Compound; System; Theory; Remark; Shortest bond length Al-Cl [Å]; Longest bond length Al-Cl [Å]; Shortest bond length Al-O (to the surface) [Å]; Longest bond length Al-O (to the surface) [Å]; Height above the adsorbate-free surface's top heavy atom [Å]
hydroxylated monoclinic HfO2(001), with 7.6 bridging OH per nm²; "Al atom (in AlCl2; bonded to 2 Cl, and to 3 O of the surface) of the adsorbed product of the step O-H* + AlCl3 → O-AlCl2* + HCl, coverage 0.95 per nm²"; r²SCAN+rVV10; the product may have lower forms; 2.14; 2.30; 1.80; 1.94; 0.7